crystal & functional & magnetic moment per atom [μ_B/atom] \\
\hline
CdI2-type titanium(II) chloride & r2SCAN+U+rVV10 & 0.0 \\